Computed values

Compound	Space group	measured	Functional	Result
LiSr3NbO6	R-3c	-	DFT (r2SCAN)	density 4.92 g/cm3; formation energy with respect to competing phases -13 meV/atom; energy of cohesion 5.78 eV atom⁻¹
Sc3SbTe3	Amm2	-	DFT (r2SCAN)	density 5.27 g/cm3; formation energy with respect to competing phases 34 meV/atom; energy of cohesion 4.38 eV atom⁻¹; electronic DOS g(EF) 0.06 per eV per atom
KAgPo	Pnma	-	r2SCAN+rVV10	density 6.47 g/cm3; energy of cohesion 2.77 eV atom⁻¹
cubic Laves phase GdAl2	-	density = 5.689 g/cm³ (X-ray density)	DFT (r2SCAN)	density 5.72 g/cm3; formation energy with respect to competing phases -120 meV/atom; energy of cohesion 4.30 eV atom⁻¹; electronic DOS g(EF) 0.34 per eV per atom
Na3Lu2Cl9	P1	-	r2SCAN+rVV10	density 3.46 g/cm3; formation energy with respect to competing phases 18 meV/atom; energy of cohesion 4.15 eV atom⁻¹
Ba2AuP	Fd-3m	-	DFT (r2SCAN)	density 5.67 g/cm3; energy of cohesion 3.77 eV atom⁻¹
Tl4BaSCl4	I4/m	-	DFT (r2SCAN)	density 5.59 g/cm3; formation energy with respect to competing phases 47 meV/atom; energy of cohesion 3.30 eV atom⁻¹
MgTiSeCl3	P2_1/m	-	r2SCAN+U+rVV10	density 3.14 g/cm3